Computed values

compound; system; method; remark; nearest-neighbor distance from adsorbate Mo to surface Mo [Å]; d(C_ads–Mo_surf), shortest [Å]; d(O_ads–Mo_surf), shortest [Å]; longest intra-adsorbate C-C bond length [Å]; longest intra-adsorbate C-O bond length [Å]; longest intra-adsorbate Mo-O bond length [Å]
MoO(acac)2(OH) adsorbed on Mo(111); acac: acetylacetonate; rev-vdW-DF2; close to its periodic image, so may depend on the cell's size; 2.56; 2.31; 2.01; 1.50; 1.45; 2.29